Computed values

We ran PBEsol on HSE06 geometries on the (Cl_C–F_i) defect complex in 4H-carborundum (4H polytype, charge +1, spin 1/2, on the hexagonal site of C, about C1 symmetry, nucleus: F with 1 Si at 1.75 Å, part of the defect, 2.81 Å from the atom with the most spin) and found that its atomic spin population (Voronoi partitioning) is 0.006 electrons.